DFT results

bare Mo(110), reaction [C5H7O2]* + Ru(tmm)(CO)3 → [C5H7O2]Ru(tmm)(CO)2* + CO (Ru(tmm)(CO)3 = tricarbonyl(trimethylenemethane)ruthenium) at a full inhibitor layer of acetylacetone (enol) (bound by Hacac → C5H7O2* + ½ H2; 3.3 per nm²), 1.54 nm² cell, gas at 10 Pa
functional: transition-state theory on rev-vdW-DF2//r2SCAN+rVV10
remark: not checked against measurements; a higher saddle may lie on the way; an unconfirmed saddle; with estimated vibrations
base-10 logarithm of the per-site net rate in s⁻¹ at 150 °C, assuming no competing reactions: -31.6
base-10 logarithm of the per-site net rate in s⁻¹ at 250 °C, assuming no competing reactions: -26.1
base-10 logarithm of the per-site net rate in s⁻¹ at 350 °C, assuming no competing reactions: -22.4

gaseous SiH(OMe), name: hydrido(methoxo)silicon
functional: ωB97X-D3(BJ)
zero-point energy correction: 1.351 eV
harmonic wavenumber of the lowest-frequency vibration: 136 cm-1
max. harmonic vib. freq.: 3139 cm-1

θ-Al2O3 (C2/m), vacancy of Al next to a vacancy of O, charge -2, spin 1/2, on the Al site with 4 O at a mean 1.77 Å and the O site with 3 Al at a mean 1.83 Å, about Cs symmetry, nucleus: Al with 6 O at 1.81 to 2.08 Å, part of the defect, 7.49 Å from the atom with the most spin
functional: hybrid DFT (HSE06)
remark: the isotropic part lacks core polarization
smallest-magnitude principal value of the ²⁷Al hyperfine tensor: 0.30 MHz
²⁷Al principal hyperfine constant Aii (middle in magnitude): 0.32 MHz
largest-magnitude principal component of A(²⁷Al): 0.47 MHz

the reaction NH3* + I* → NH2* + HI* on Ru/Si-terminated CsCl-type RuSi(110)
functional: r2SCAN+rVV10//rev-vdW-DF2
remark: not checked against measurements
reaction energy with each species adsorbed separately: 1.82 eV

4H-carborundum, v_Si-H_i associate, 4H polytype, charge -2, spin 1/2, on the quasi-cubic site of Si, about C1 symmetry, nucleus: C with 3 Si at 1.78 to 1.79 Å, 3.39 Å from the atom with the most spin
functional: r2SCAN on HSE06 geometries
remark: in a test radical the isotropic part was over 25% off the all-electron value
A_iso(¹³C): 19.9 MHz
anisotropic ¹³C HFC A_aniso (A∥ = A_iso + 2A_aniso): 7.00 MHz

a shorted capacitor of polar (Pca21) HfO2 (001) between Si-ended CoSi2(001) electrodes, 8 cation planes thick, fluorite-type CoSi2 strained to fit the film, abrupt single-domain model, polarization counted from cubic fluorite
functional: TASK on r2SCAN+rVV10 geometries
remark: the same calculation in r2SCAN+rVV10 missed its lab check; the electrode is strained by up to 5.6%; includes any change in the interface's bonding
n-type SBH difference between polarization states (away from minus toward the electrode): 0.07 eV

gaseous CuF2, name: copper difluoride
functional: PBE0-D3(BJ)//ωB97X-D3(BJ)
vertical ionization potential: 12.77 eV

N-doped amorphous Ga-Zn-O (one N_O, Ga:Zn = 5:1), on a threefold-coordinated O site with Ga neighbors at 1.86, 1.89 and 1.98 Å in the pristine host
functional: HSE06 (relaxed in HSE06)
remark: a learned potential made the glass; not checked against measurements, and a related check on crystals missed; the RPA puts such levels lower in energy; one site in one model; may include the glass's own relaxation
(1-/1+) transition level below the conduction band: 1.78 eV

a-InGaO (In:Ga = 1:1), O atom (bonded to 1 In and 2 Ga at 1.81 to 2.15 Å), pristine, quenched model 4
functional: HSE06 on r2SCAN geometries
remark: such values missed their lab check; a learned potential made the glass
¹⁷O quadrupolar coupling constant C_Q: 4.16 MHz

clean p(2×2)-reconstructed Si(100) surface with asymmetric dimers, band of the symmetric C-H stretch of CH3 bonded to N (2 modes per cell) at the reacting site after the step SiMe3(NMe2) → SiMe3* + NMe2*, 1.2 nm² surface cell
functional: r2SCAN+rVV10
remark: the product may have lower forms
intensity-weighted ⟨ν̃_harm⟩: 2947 cm-1
Morse-corrected vibrational frequency: 2817 cm-1
harmonic wavenumber with deuterium substituted for hydrogen: 2117 cm-1

ZrO2 (Pca21), interstitial Au
functional: DFT (r2SCAN)
remark: this charge state isn't settled
closest gold–oxygen distance, charge state -3: 2.41 Å

F-terminated bixbyite In2O3(111) (3.4 F nm⁻²), reaction In(OCH3)2* + F* + CH3OH(g) → In(OCH3)3* + HF(g) at a top In atom (originally bonded to 3 O and 3 F), 1.78 nm² supercell
functional: RPBE//r2SCAN+rVV10
remark: not checked against measurements
ΔE_rxn for the ligand-uptake step: 0.48 eV

second transition state of water attack on the SiGe model cluster Si(GeH3)2(OH)-GeH3 in aqueous solution (Si–Ge cleavage pathway), 3 further explicit waters, in pure water, associative path; at this point: H transfer
functional: ωB97M-V/SMD//B3LYP-D4
Wiberg bond order (WBO) of the silicon–germanium bond to the leaving group: 0.64
intrinsic atomic orbital (IAO) charge on the Si center: 0.90 e
partial charge on the leaving germanium from intrinsic atomic orbital analysis: -0.08 e

cleavage of hydrogen from surface-bound H2O, with OH and H both staying adsorbed, on Mo3Si(110) terminated by silicon
functional: rev-vdW-DF2
length of the breaking O-H bond in the transition state: 1.34 Å
abs(ν_imag) at the TS, rigid slab: 1341 cm-1
net adsorbate charge at the transition state from Bader analysis: -0.54 e
ZPE correction to Ea,fwd: -0.20 eV

H on O's site in a stack of monoclinic HfO2(001) between TaN(001) electrodes, 2.3 Å from the electrode's outer plane at interface 1, at a site bonded to 2 Hf + 1 Ta, 7.5×10¹³ per cm²
functional: LAK
remark: one site in one model; the defect moves or rebonds away from this site; unstable Bader basins
electrons donated by the defect to the electrode (Bader): 0.79
Bader charge of the H atom: -0.64 e

the aqueous cleavage of the Si-H bond of SiH(SiH3)2-H (a cluster model of silicon) by water, no further explicit waters, etchant at 1 mol/L, direct path with no adduct
functional: ωB97M-V/SMD//B3LYP-D4
remark: this method missed its lab check
overall free-energy barrier ΔG‡ (25 °C, largest climb from the reactants or any earlier minimum): 179.6 kJ mol⁻¹
log10(k_Eyring/s⁻¹) per bond at 25 °C in pure water: -18.7

CH3Br(ads) on TaSi2(10-12) with Si termination
functional: rev-vdW-DF2
remark: this method missed its lab check on binding energies
harmonic free energy of adsorption at 10 Pa and 200 °C: 0.68 eV
harmonic free energy of adsorption at 10 Pa and 300 °C: 0.89 eV
harmonic free energy of adsorption at 10 Pa and 400 °C: 1.11 eV

c-C(CCH)CCHCHCH on IrAl(110) with mixed Al/Ir termination
functional: rev-vdW-DF2
remark: this method missed its lab check
ΔEf [CH4(g)/H2(g) reference]: 8.24 eV

hydrolysis of the Ge-Ge bond in Ge(GeH3)(OH)2-GeH3 (a cluster model of germanium) in aqueous solution, +3 explicit H2O, pure H2O, associative
functional: r2SCAN-D4/SMD//B3LYP-D4
remark: this method missed its lab check; the change with temperature is unreliable; ωB97M-V's barriers for Ge and SiGe are far above those from measured etch rates
log10(k_Eyring/s⁻¹) per bond at 80 °C in pure water: -6.7
log10(k_Eyring/s⁻¹) per bond at 160 °C in pure water: -4.7

dissociation of adsorbed O2 into 2 adsorbed O atoms on Rh(111) at an O precoverage of 9.9 nm⁻², supercell area of 1.01 nm²
functional: optB88-vdW//rev-vdW-DF2
remark: the same calculation in rev-vdW-DF2 missed its lab check on clean surfaces' barriers; the layer rearranges into a higher form than its reference, and a lower one may exist; the search may have missed a lower arrangement of the layer
forward activation barrier from the adsorbed reactant: 0.59 eV
reverse barrier referenced to the products adsorbed separately: 1.77 eV
change in transition-state energy from the clean surface, with both energies relative to the gas: 1.81 eV

adsorbed MoO2Cl2 on silicon-terminated MoSi2(10-11) (hexagonal polymorph)
functional: rev-vdW-DF2
nearest surface Si distance from adsorbate Mo: 2.54 Å
nearest-neighbor distance from adsorbate Mo to surface Mo: 2.85 Å
nearest surface Si distance from adsorbate Cl: 2.15 Å
nearest surface Si distance from adsorbate O: 1.69 Å
nearest surface Mo distance from adsorbate O: 2.15 Å
r_max(Mo–Cl), adsorbate-internal bonds: 2.77 Å

amorphous In-Ga-Zn-O (In:Ga:Zn = 10:1:1), In atom (bonded to 5 O; 3.65 Å from the defect) at an O vacancy holding one H (charge +1; as H on metal; the missing O was bonded to 3 In; nearest metals In at 2.0 Å, In at 2.3 Å, In at 2.4 Å, In at 3.1 Å and In at 3.6 Å)
functional: HSE06 on r2SCAN geometries
remark: such values missed their lab check, which had only other elements; a learned potential made the glass
C_Q (e²qQ/h) of ¹¹⁵In: -137 MHz

H3PO4-assisted hydrolysis of the Si–N bond in the silicon nitride cluster model Si(NH2)2F-N(SiH3)2 in aqueous solution, 3 additional explicit waters, etchant concentration 1 mol/L, associative mechanism, alternative to the lowest-energy path located
functional: ωB97M-V/SMD//B3LYP-D4
remark: this method missed its lab check; ωB97M-V's Si-N barriers are far below those from measured etch rates
overall free-energy barrier ΔG‡ (25 °C, largest climb from the reactants or any earlier minimum): 39.0 kJ mol⁻¹

GaP (gallium monophosphide), point defect Ga_i, lowest formation energy configuration for each q
functional: DD-r2SCAN
remark: not checked against measurements
isotropic elastic dipole in charge state +2 with the Fermi level at the VBM (positive for lattice expansion): 12.3 eV